When the decomposition of surface-bound SiH3F to surface-bound SiH2F and hydrogen adatom on Mo(321) is calculated with RPBE//rev-vdW-DF2 (remark: it probably has a faster way to split), the energy barrier for the surface reaction from the adsorbed initial state is 0.01 eV and the apparent activation barrier, referenced to the gas-phase reactant is -1.73 eV. We ran r²SCAN+rVV10//rev-vdW-DF2 on the cleavage of adsorbed SiCl2OCH(CH3)2 into adsorbed SiClOCH(CH3)2 and one Cl adatom on the Si-terminated (021) face of TiSi2 in the C49 structure (lattice constants ordered a < c < b) (remark: the same calculation in rev-vdW-DF2 missed its lab check; the barrier may be too low, as DFT didn't follow the whole path) and found that its energy barrier for the surface reaction from the adsorbed initial state is 0.49 eV. When the decomposition of surface-bound HCOOH to surface-bound CHOH and oxygen adatom on Cu(111) is calculated with r²SCAN+rVV10//rev-vdW-DF2 (remark: the same calculation in rev-vdW-DF2 missed its lab check), the energy barrier for the surface reaction from the adsorbed initial state is 1.74 eV and the apparent activation barrier, referenced to the gas-phase reactant is 1.12 eV. We ran r²SCAN+rVV10//rev-vdW-DF2 on *SiClN(C(CH3)(NCH3))(CH3) → *Me-amd + *SiCl on NiSi2(111) (Si-term.) (Me-amd: N,N'-dimethylacetamidinate) (remark: the same calculation in rev-vdW-DF2 missed its lab check) and found that its energy barrier for the surface reaction from the adsorbed initial state is 1.01 eV. When the reaction CoO(iPr-amd)* → Co(iPr-amd)* + O* on Co(0001) (iPr-amd: N,N'-diisopropylacetamidinate) is calculated with r²SCAN+rVV10//rev-vdW-DF2 (remark: the same calculation in rev-vdW-DF2 missed its lab check; the saddle has no imaginary mode on a rigid slab; its magnetic state may differ from rev-vdW-DF2's; the barrier may be far too high, as the path may not begin at the reactant's lowest pose), the energy barrier for the surface reaction from the adsorbed initial state is 1.22 eV. When the reaction CCH2CH2CH(O)CHC* → CCH2CHCH(O)CHC* + H* on Ru(0001) is calculated with r²SCAN+rVV10//rev-vdW-DF2 (remark: the same calculation in rev-vdW-DF2 missed its lab check), the energy barrier for the surface reaction from the adsorbed initial state is 1.17 eV. When the reaction CH2NH2* → CHNH2* + H* on Ir(111) is calculated with RPBE//rev-vdW-DF2, the energy barrier for the surface reaction from the adsorbed initial state is 0.61 eV. We ran r²SCAN+rVV10//rev-vdW-DF2 on the reaction SiCl2* → SiCl* + Cl* on Rh(111) precovered with 7.9 CO per nm² (1.01 nm² cell) (remark: the same calculation in rev-vdW-DF2 missed its lab check on clean surfaces' barriers; the slab's lower magnetic state isn't used) and found that its energy barrier for the surface reaction from the adsorbed initial state is 0.44 eV, its activation energy of the reverse reaction from the separately adsorbed products is 0.63 eV and its transition-state destabilization relative to the clean surface, both energies referenced to the gas (positive = less stable) is 0.77 eV. We ran r²SCAN+rVV10//rev-vdW-DF2 on the reaction CH* → C* + H* on Si-terminated TiSi(210) (axes b < c < a) (remark: the same calculation in rev-vdW-DF2 missed its lab check) and found that its energy barrier for the surface reaction from the adsorbed initial state is 1.58 eV. We ran r²SCAN+rVV10//rev-vdW-DF2 on the reaction OH* → H* + O* on Co/Si-terminated CoSi(100) precovered with 15.4 Si per nm² (slab cell with a surface area of 1.17 nm²) (remark: the same calculation in rev-vdW-DF2 missed its lab check on clean surfaces' barriers; the surface itself rearranges; the barrier may be too high, as the path starts above the reactants' lowest state; the slab's lower magnetic state isn't used) and found that its energy barrier for the surface reaction from the adsorbed initial state is 1.02 eV. When the reaction Al(N(CH3)2)2(Me-amd)* → Al(N(CH3)2)2* + Me-amd* on Al/Ir-terminated IrAl(110) (Me-amd: N,N'-dimethylacetamidinate) is calculated with RPBE//rev-vdW-DF2, the energy barrier for the surface reaction from the adsorbed initial state is 0.63 eV and the apparent activation barrier, referenced to the gas-phase reactant is 0.20 eV. We ran RPBE//rev-vdW-DF2 on CCCCC* → CCC* + C2* on Si-terminated tetragonal MoSi2(112) (remark: the surface itself rearranges) and found that its energy barrier for the surface reaction from the adsorbed initial state is 1.94 eV. We ran RPBE//rev-vdW-DF2 on the reaction SiH3* → SiH2* + H* on Si-terminated Mo5Si3(110) and found that its energy barrier for the surface reaction from the adsorbed initial state is 0.56 eV. When the surface reaction TiCl4* → TiCl3* + Cl* on the Al-terminated γ-TiAl(110) surface is calculated with rev-vdW-DF2 (remark: this method missed its lab check), the energy barrier for the surface reaction from the adsorbed initial state is 0.58 eV and the apparent activation barrier, referenced to the gas-phase reactant is -1.87 eV. When CH3CHCH* → CH3CCH* + H* on Al/Ni-terminated NiAl(110) is calculated with rev-vdW-DF2 (remark: this method missed its lab check), the energy barrier for the surface reaction from the adsorbed initial state is 0.67 eV. When the reaction NbH3Cp2* → NbH2Cp2* + H* on Si-terminated NbSi2(10-12) precovered with 4.9 I per nm² (slab cell with a surface area of 2.05 nm²) is calculated with optB88-vdW//rev-vdW-DF2 (remark: the same calculation in rev-vdW-DF2 missed its lab check on clean surfaces' barriers; the surface itself rearranges; the barrier may be far too high, as the path may not begin at the reactant's lowest pose; the layer rearranges into a higher form than its reference, and a lower one may exist), the energy barrier for the surface reaction from the adsorbed initial state is 1.95 eV.